Simulation summary

1. gaseous SnMe3(NSi2H6), name: (disilylamido)trimethyltin: ωB97M-V//ωB97X-D3(BJ) cation energy change on optimisation from the neutral molecule's geometry -0.56 eV
2. α-cristobalite SiO2(101) slab terminated by 4.9 single Si–OH groups per nm² of surface, etch step (*O)3Si(CH3) + H2O(g) → (*O)3Si(OH) + CH4(g) (H2O replacing CH3), 1.63 nm² cell: RPBE//r2SCAN+rVV10 (remark: not checked against measurements) binding energy of the reactant to the surface (negative if bound) -0.38 eV, reaction energy ΔEr (free reactants → free products) -1.06 eV, reaction energy ΔEr (free reactants to adsorbed products, desorption excluded) -0.97 eV, desorption energy of the gas-phase product -0.09 eV
3. free-standing (100) slab of tetragonal (P42/nmc) ZrO2 with 8 cation layers, indexed on a 3.6 × 3.6 × 5.2 Å cell, at +3% biaxial strain, bare: r2SCAN+rVV10 (remark: not checked against measurements; the film left that phase as it relaxed, and what it became depends on the search) excess stress per surface in the direction of the 5.36 Å cell edge (positive values tensile) -5.95 N/m, surface excess stress per side of the slab, at right angles to the 5.36 Å cell axis (negative if compressive) 8.61 N/m, excess shear stress per face along the 5.36 Å cell edge (absolute value) 0.04 N/m
4. gallium zinc oxide (amorphous, 5 Ga per 1 Zn), Ga atom (bonded to 4 O; 3.06 Å from the defect) at interstitial H (charge +1; as a hydroxyl; nearest metals Ga at 2.4 Å, Zn at 2.4 Å, Ga at 2.6 Å, Ga at 3.1 Å and Ga at 3.2 Å): LAK on r2SCAN geometries (remark: such values missed their lab check; a learned potential made the glass) quadrupole interaction constant C_Q of the ⁷¹Ga nucleus 22.5 MHz
5. the reaction CH3CC* → CH3C* + C* on Ru(10-11): RPBE//rev-vdW-DF2 reaction barrier measured from the adsorbed reactant 0.67 eV
6. the aqueous cleavage of the Si-Br bond of Si(SiH3)3-Br (a cluster model of silicon after a halogen's etch) by water (helped by H3PO4), 3 further explicit waters, etchant at 1 mol/L, associative path: r2SCAN-D4/SMD//B3LYP-D4 (remark: this method missed its lab check; rough, as its top isn't a saddle) overall free-energy barrier ΔG‡ (25 °C, largest climb from the reactants or any earlier minimum) 42.1 kJ mol⁻¹, per-bond log10 TST rate (rate in s⁻¹) for 1 M etchant at T = 25 °C 5.4
7. low-density a-InGaZnO4 model with ρ = 5.24 g·cm⁻³, O atom (neighbours Ga at 1.88 Å (which has 4 O), Ga at 1.92 Å (5 O), In at 2.11 Å (4 O); 3.41 Å from the defect) at an O vacancy (charge 0; the missing O was bonded to 2 In and 2 Zn; nearest metals In at 1.8 Å, In at 2.2 Å, Zn at 2.5 Å and Zn at 2.6 Å): LAK on r2SCAN geometries (remark: such values missed their lab check; a learned potential made the glass) nuclear quadrupole coupling constant C_Q of ¹⁷O 3.05 MHz, electric field gradient asymmetry parameter 0.73
8. AgCl (100), reaction Ag(PMe3)* + PMe3(g) → Ag(PMe3)2* at a top Ag atom (originally bonded to 4 Cl), 1.81 nm² cell: r2SCAN+rVV10 (remark: not checked against measurements; a state is an ion pair, not a neutral adsorbed molecule; a state may be metastable; the whole slab distorted, so it may not be the real surface) energy change on ligand uptake -0.82 eV
9. 4H-SiC(0001), with one OH on each top Si atom, aniline adsorbed, 0.98 nm² cell, gas at 10 Pa: transition-state theory on ωB97M-V//r2SCAN+rVV10 (remark: not checked against measurements; on the hexagonally stacked one of this polytype's two terraces) log10 of the equilibrium fractional coverage by the intact molecule at 250 °C, ignoring reactions -7.1
10. polar orthorhombic (Pca21) ZrO2 with La on 6.25% of the cation sites and compensating vacancies on 1.56% of the O sites, (001) film at +3% biaxial strain, one quasi-random Zr30La2O63 cell: HSE06 on r2SCAN+rVV10 geometries (remark: not checked against measurements) computed band gap (counting any defect levels) 4.85 eV
11. regular O atom (as a self-trapping site) near the interface of amorphous HfO2 on amorphous In3GaZn2O8, 5.3 Å into the amorphous HfO2 from interface 2, at a site bonded to 2 Hf: HSE06 (remark: one site in one model; the carrier is trapped on other atoms nearby) spin-only total magnetic moment of the supercell, charge state +1 1 Bohr magnetons, max. Hirshfeld spin per atom (O, q = +1) 0.76 Bohr magnetons
12. Pca2₁ ZrO2 with 3.12% Ca on cation sites, compensated by vacancies on 1.56% of O sites, (111) film at +3% biaxial strain, one quasi-random Zr31CaO63 cell: LDA (remark: not checked against measurements) direction-averaged clamped-strain static permittivity 31.6, static relative permittivity εr along the film normal at constant strain 32.6, average ion-clamped dielectric constant ε∞ 5.41, static dielectric constant along the long a axis at fixed strain 23.1, b-axis static k value at fixed strain 32.5, static dielectric constant along the polar c axis at fixed strain 39.3
13. gas-phase reaction Cr(hfac)3 + H2O → Cr(OH)(hfac)2 + Hhfac, hfac: hexafluoroacetylacetonato: ωB97M-V//PBE0-D3(BJ) (remark: not checked against measurements; the saddle lies below the separated products; the barrier from the reactants' complex may be much higher) HTS − ΣH(separated reactants) at 298 K, one step 95.2 kJ mol⁻¹, Gibbs free energy of activation at 298 K and 1 bar (one step, relative to separated reactants) 136 kJ mol⁻¹, Gibbs free energy of activation at 500 K and 1 bar (one step, relative to separated reactants) 165 kJ mol⁻¹, Gibbs free energy of activation at 700 K and 1 bar (one step, relative to separated reactants) 194 kJ mol⁻¹
14. CuAu3 (Pm-3m), (001) top surface, current along [100], single crystal with fully diffuse surfaces: r2SCAN + a Boltzmann size-effect model (remark: not checked against measurements; its bulk resistivity comes from a calculation that missed its lab check) resistivity of a 5 nm wide square wire at 295 K 26.0 μΩ cm, resistivity of a 10 nm wide square wire at 295 K 15.4 μΩ cm, resistivity of a 20 nm wide square wire at 295 K 10.0 μΩ cm
15. cyclo[C(CH2CH3)CH2CH2CH2CH2]* on Ru/Si-terminated CsCl-type RuSi(110): rev-vdW-DF2 minimum bond length from adsorbed-species carbon to surface silicon 1.99 Å, longest carbon-carbon bond length in the adsorbate 1.56 Å
16. CaAuAl (Pnma, #62), r2SCAN structure, axes b < a < c: r2SCAN + SOC Fermi velocity averaged over the Fermi surface 5.85 ×10⁵ m/s
17. aqueous HO2⁻ etch step that breaks the Ga-O bond of the Ga2O3 model cluster Ga(OH)2(H2O)-OGa(OH)2(H2O) but not the etchant's O-O bond, 3 further explicit waters, etchant at 1 mol/L, a path on which the metal first binds the new group: ωB97M-V/SMD//B3LYP-D4 (remark: this method missed its lab check; includes the metal's uptake of water; the metal may hold too few waters; forms with a further bridge, which can be much lower, were left out) Gibbs free energy of the third intermediate (bond intact, new non-water ligand on the metal) relative to the separated reactants at 25 °C -52.8 kJ mol⁻¹, Gibbs free energy of the fourth transition state (Ga-O bond cleavage) relative to the separated reactants at 25 °C -18.2 kJ mol⁻¹, Gibbs free energy of the product complex relative to the separated reactants at 25 °C -31.1 kJ mol⁻¹
18. La7Ir3 (P6_3mc, #186), r2SCAN structure: HSE06 + Boltzmann transport with a constant mean free path (remark: the same calculation in r2SCAN missed its lab check) apparent carrier concentration from the magnitude of the mean Hall coefficient at 295 K 0.796 ×10²² cm⁻³, 295 K Hall mobility per nm of MFP 2.69 cm2/V·s
19. amorphous InGaZnO_x (In/Ga/Zn molar ratio 1/2/1), O atom (bonded to 3 In and 1 Ga; 3.02 Å from the defect) at an O vacancy (charge 0; the missing O was bonded to 1 In, 2 Ga and 1 Zn; nearest metals In at 1.4 Å, Ga at 1.8 Å, Zn at 2.5 Å, Ga at 2.5 Å and Ga at 3.5 Å): LAK on r2SCAN geometries (remark: such values missed their lab check; a learned potential made the glass; the sign means little, as η is near 1) nuclear quadrupole coupling constant C_Q of ¹⁷O -2.05 MHz
20. amorphous InGaZnO_x (In/Ga/Zn molar ratio 4/1/1), In atom (bonded to 6 O at 2.09 to 2.25 Å), defect-free, quenched sample 1: r²SCAN (remark: such values missed their lab check, which had only other elements; a learned potential made the glass) QCC C_Q for In-115 -166 MHz, electric field gradient asymmetry parameter 0.41
21. the aqueous cleavage of the Si-N bond of Si(OH)2-NH in the ring Si(OH)2NH(SiH2NH)3 (a cluster model of silicon nitride) by HF2⁻, 3 further explicit waters, etchant at 1 mol/L, associative path: ωB97M-V/SMD//B3LYP-D4 (remark: this method missed its lab check) E_elec(RC) rel. to isolated reactants -51.3 kJ mol⁻¹, electronic energy of the first saddle point (Si–F bond formation) measured from the separated reactants -38.6 kJ mol⁻¹, ΔEel (separated reactants → INT1 adduct) -50.5 kJ mol⁻¹, Eel(TS2, 2 H transfers) − Eel(separated reactants) -21.7 kJ mol⁻¹, electronic energy of the second intermediate (adduct) relative to the isolated reactants -71.3 kJ mol⁻¹, Eel(INT3, adduct) − Eel(separated reactants) -71.2 kJ mol⁻¹
22. YAl3N4 (Cm), interstitial B, an ordered alloy, in the growth that favours it most, with chemical potentials relative to the elements of -0.43 eV for B: r2SCAN with HSE06 band edges (remark: a lower state may be missing; the host itself is unstable; the chemical potentials are unsure; the defect may not keep this charge in a larger cell; not checked against measurements) formation energy at the VBM for charge state -3 13.82 eV
23. the aqueous cleavage of the Si-O bond of Si(OSiH3)2(OH)-OSiH3 (a cluster model of SiO2) by two HF, 3 further explicit waters, etchant at 1 mol/L, its parts already together, associative path: ωB97M-V/SMD//B3LYP-D4 (remark: this method missed its lab check) gas-phase electronic contribution to the activation free energy at 25 °C -16.3 kJ mol⁻¹, implicit solvation contribution to the free energy barrier at 25 °C 2.0 kJ mol⁻¹, zero-point component ΔE_ZPE of the Gibbs activation energy at 25 °C 14.9 kJ mol⁻¹, thermal enthalpy term in the activation free energy at 25 °C -3.9 kJ mol⁻¹, entropy term (-TΔS) of the free energy barrier at 25 °C 66.7 kJ mol⁻¹
24. single Na atom on freestanding pristine graphene, at the transition state for passing through: r2SCAN+rVV10 out-of-plane distance from the centre plane of the sheet 0.10 Å, Na Bader charge 0.81 e, atomic moment of sodium by Hirshfeld analysis 0.05 Bohr magnetons, net spin moment 1 Bohr magnetons, nearest-neighbor Na–C distance 2.09 Å, energy cost of deforming the sheet 13.73 eV
25. Zr5AgPb3 (P63/mcm), r2SCAN structure: LAK + Boltzmann transport with a constant mean free path (remark: not checked against measurements) transverse ordinary magnetoresistance Δρ/ρ0 (three-axis mean, B × mean free path = 100 T·nm) 4.5 %, transverse ordinary magnetoresistance Δρ/ρ0 (three-axis mean, B × mean free path = 1000 T·nm) 88 %, orbital magnetoresistance with field parallel to current (average of three axes, B times mean free path = 100 T nm) 2.4 %, orbital magnetoresistance with field parallel to current (average of three axes, B times mean free path = 1000 T nm) 33 %
26. bare TiN(100) versus amorphous SiO2 with 4.1 OH per nm², initial uptake of bis(ethylbenzene)molybdenum after the inhibitor trimethoxy(propyl)silane (100 Pa; a layer with a one-molecule gap in each cell wherever it stays), precursor at 10 Pa: transition-state theory on rev-vdW-DF2//r2SCAN+rVV10 (no better than guessing on published processes) (remark: this method missed its lab check on sticking probabilities; first steps on ideal surfaces, not a film's selectivity; one patch of a glass that a learned potential made; the limits are for a further step that takes 1 s or no time; the slab has a lower form; this approach missed its lab check on selectivity; uptake on SiO2 is rough; uptake on TiN(100) may be too high) lower limit of the base-10 logarithm of the rate of uptake on TiN(100) relative to that on SiO2 at 150 °C -0.6, lower limit of the base-10 logarithm of the rate of uptake on TiN(100) relative to that on SiO2 at 250 °C -0.5, lower limit of the base-10 logarithm of the rate of uptake on TiN(100) relative to that on SiO2 at 350 °C -0.4, upper limit of the base-10 logarithm of the uptake rate on TiN(100) relative to SiO2 at 150 °C 1.8, upper limit of the base-10 logarithm of the uptake rate on TiN(100) relative to SiO2 at 250 °C 4.1, upper limit of the base-10 logarithm of the uptake rate on TiN(100) relative to SiO2 at 350 °C 5.7
27. electron-attachment-induced cleavage of vapor-phase WBr5 into neutral WBr4 and the atomic bromine anion: ωB97M-V//ωB97X-D3(BJ) (remark: not checked against measurements) thermochemical onset at 0 K -1.42 eV
28. polar orthorhombic (Pca21) ZrO2 with Al on 6.25% of the cation sites, Gd on 6.25% of the cation sites and compensating vacancies on 3.12% of the O sites, stress-free, one quasi-random Zr28Al2Gd2O62 cell: HSE06 (remark: not checked against measurements; a more distorted form of the stress-free polar phase is lower; 4f levels left out) computed band gap (counting any defect levels) 5.04 eV
29. the reaction Al(CH3)3F* → Al(CH3)2F* + CH3* on Mo(321): RPBE//rev-vdW-DF2 (remark: a bond is so stretched that an adsorbate may be little more than its pieces; the barrier may be far too high, as the path may not begin at the reactant's lowest pose; the path may not begin at the reactant's pose) reaction barrier measured from the adsorbed reactant 0.25 eV
30. amorphous InGaZnO_x (In/Ga/Zn molar ratio 1/1/4), O atom (neighbours Zn at 1.99 Å (which has 4 O), Zn at 2.01 Å (4 O), Zn at 2.11 Å (4 O), In at 2.18 Å (6 O)), defect-free, quenched sample 4: LAK ΔSCF on r2SCAN geometries (remark: not checked against measurements; a learned potential made the glass) O 1s chemical shift in binding energy, referenced to the average of all O sites in the defect-free film 0.02 eV
31. Ta2N (P-31m), interstitial H, another low site, H next to 6 Ta and 2 N, 2.14 Å from the nearest ideal Ta site: r2SCAN+rVV10 on rescaled r2SCAN geometries (remark: not checked against measurements) E − E_ref (no ZPE, ref. = most stable site in r2SCAN, with H adjacent to 6 Ta + 2 N) 0.05 eV
32. iron (Fe) (Im-3m, #229), cleavage along a (110) plane doped with Ni at Fe sites, 4.55 Ni per nm² or 1 per 4 primitive cells of the plane, neutral cell, cut between atomic planes 1.97 Å apart: RPBE on rescaled PBEsol geometries (remark: not checked against measurements) change in the work of rigid separation from the pure host value, per nickel atom -0.35 eV, peak tensile stress in unrelaxed cleavage, approximated by the stress at PBEsol's peak-stress opening 29.1 GPa, relative change in peak traction with respect to the pure crystal, estimated at the PBEsol peak opening -3.6 %